First-principles data

Pb8SSe7 [No. 187] was studied in HSE06, where its computed minimum direct band gap equals 1.688 eV and its orientationally averaged effective hole mass (harmonic average) equals 0.253 m_0.

Si3W2C2N3 [No. 160] (at 16 gigapascals) was studied in r2SCAN+rVV10, where its DOS near E_F (about ±0.2 eV) equals 0.184 states/eV per atom.

Within r2SCAN, La6GdSe8 [No. 225] (-3.6% biaxial (001) strain at constant perpendicular cell length) is found to have a magnetization M of 0.49 μB per atom.

AlGaB4 [No. 70] was studied in HSE06, where its DOS near E_F (about ±0.4 eV) equals 0.115 states/eV per atom.

Within PBEsol, Y3Zn2Ga [No. 164] (remark: without LO-TO splitting) is found to have a maximum zone-center phonon frequency (no LO-TO splitting) of 174 cm⁻¹.

Within r2SCAN+D3(BJ), ZrMoS4 [C2/m] is found to have a formation energy from the elements of -1.21 eV atom⁻¹.

TiPd2Ag4 [No. 12] (uniaxially strained by +0.5% along [010]) was studied in PET-OMat-S (machine-learned potential), where its V/N equals 16.7 Å³/atom.

Ta2VFe3 [No. 166] was studied in r2SCAN (remark: doubtful), where its bulk modulus equals 188 GPa.

Within r2SCAN, K2HgSiTe4 [No. 132] (P-42m-ordered, unlike-pair fraction 0%) is found to have a computed band-gap energy of 0.23 eV.

Pd2Sn [No. 194] was studied in PET-OMat-S (machine-learned potential), where its V/N equals 17.2 Å³/atom.

Within HSE06, NaRuO3 [No. 167] (remark: not the ground state; doubtful) is found to have a maximum local spin moment of 1.995 μB.

Within PBEsol, Fe5RhNi2 [I4/mmm] (remark: doubtful) is found to have a spin polarisation near the Fermi level of -18.51 %.

Within r2SCAN, Sc4S3 [No. 65] (shear strain of +2.25% between the [010] and [100] directions) is found to have a DOS near E_F (about ±0.2 eV) of 0.488 states/eV per atom, an E(ε) − E(0) of 1.253 meV atom⁻¹ and a τ of 0.933 GPa.

Within PET-OMat-S (machine-learned potential), SrCu2SiS4 [No. 113] is found to have a formation energy from the elements of -0.59 eV atom⁻¹.

Within PBEsol+DMFT, VNiSb [P63/mmc] is found to have a maximum PM-phase persistent d-shell moment of 1.233 μB, an instantaneous d-shell moment (maximum over sites) of 2.255 μB and a quasiparticle mass renormalization of 2.217.

Within rVV10, nickel(IV) oxide (NiO2) [No. 225] is found to have a V/N of 8.9 Å³/atom.